Simulation summary

r²SCAN gives orthorhombic gadolinium chromium boride GdCrB4 [Pbam] a formation energy of -0.65 eV/atom.
r²SCAN gives η-CCo2W4 a formation energy of 0.00 eV/atom.